{"formula": "triclinic Ca8O16SnZn7", "sg": "P1", "case": "no spin", "xc": "r²SCANh", "volume [A^3/atom]": 12.2}